Calculated properties

formula	space group	system	observed	functional	result
B₂CaO₆Y	R-3, no. 148	-	-	HSE06	lowest Γ-point phonon frequency excluding acoustic modes (imaginary reported as negative) 113.3 cm⁻¹
AuMgCu2	P4/mmm	-	-	PET-OMAD-S (machine-learned potential)	lowest Γ-point phonon frequency excluding acoustic modes (imaginary reported as negative) 119.2 cm⁻¹
chalcopyrite CuGaTe2	I-42d	+0.75% uniaxial strain along [001]	-	MACE-MPA-0 (machine-learned potential)	lowest Γ-point phonon frequency excluding acoustic modes (imaginary reported as negative) 60.72 cm⁻¹
K3RbS2	P-4m2	at 0.5 GPa	-	PBEsol	lowest Γ-point phonon frequency excluding acoustic modes (imaginary reported as negative) 69.10 cm⁻¹
AlFe₂Zr₂	Immm, no. 71	uniaxial [100] strain of -1.5%	-	SevenNet-l3i5 (machine-learned potential)	lowest Γ-point phonon frequency excluding acoustic modes (imaginary reported as negative) 126.4 cm⁻¹
SeTi₂	P6₃/mmc, no. 194	lattice fixed to that of Hf₂Se	-	r2SCAN	lowest Γ-point phonon frequency excluding acoustic modes (imaginary reported as negative) 79.60 cm⁻¹
In₃Sc₃Se₈Ti	R-3m, no. 166	-	-	PBEsol	lowest Γ-point phonon frequency excluding acoustic modes (imaginary reported as negative) 35.20 cm⁻¹
ordered Cd₀.₂Zn₀.₈S₀.₆Te₀.₄	R3m, no. 160	-0.75% (11-20) biaxial strain	-	HSE06	lowest Γ-point phonon frequency excluding acoustic modes (imaginary reported as negative) 28.81 cm⁻¹
NbPd₂V	P4/mmm, no. 123	-	-	HSE06	lowest Γ-point phonon frequency excluding acoustic modes (imaginary reported as negative) 114.7 cm⁻¹
davemaoite (CaO₃Si)	Pm-3m, no. 221	uniaxial [001] strain of -1%	unstrained CaO3Si (wollastonite, P-1): refractive index = 1.63 (at 589 nm); unstrained CaO3Si (wollastonite, triclinic, P-1): size of the birefringence = 0.014 (at 589 nm, natural mineral)	LDA	lowest Γ-point phonon frequency excluding acoustic modes (imaginary reported as negative) 225.8 cm⁻¹; average high-frequency dielectric constant 3.819; n_avg (long-wavelength limit, mean over directions) 1.954; birefringence Δn (n_e − n_o) -0.005
BaAu2Ni	R-3m	-	-	PBEsol	lowest Γ-point phonon frequency excluding acoustic modes (imaginary reported as negative) 56.44 cm⁻¹; phonon-limited in-plane resistivity ρ_ab at 300 K 11.85 μΩ cm; e-ph resistivity at 300 K (I ∥ c) 67.50 μΩ cm; electron-phonon coupling constant λ 0.257; electron mean free path at 300 K 8.905 nm
Cu2O	Fm-3m	-	-	LDA	lowest Γ-point phonon frequency excluding acoustic modes (imaginary reported as negative) -294.1 cm⁻¹
Ga₂Pt₂Rh	P-3m1, no. 164	-	-	PBEsol	lowest Γ-point phonon frequency excluding acoustic modes (imaginary reported as negative) 97.04 cm⁻¹
Li₃NbO₄	I4/mmm, no. 139	-1.5% (110) biaxial strain	-	PBEsol	lowest Γ-point phonon frequency excluding acoustic modes (imaginary reported as negative) -79.09 cm⁻¹
stannite Ag₂CdSe₄Sn	-	-	-	PET-OMat-S (machine-learned potential)	lowest Γ-point phonon frequency excluding acoustic modes (imaginary reported as negative) 24.37 cm⁻¹
AgCuHgGeSe4	I-4	-	-	r2SCAN	lowest Γ-point phonon frequency excluding acoustic modes (imaginary reported as negative) 24.35 cm⁻¹